DFT results

[B3LYP] MnSn2O2Cl2 (space group C2/m), spins 120° spiral: magnetic moment = 0.0 μ_B/atom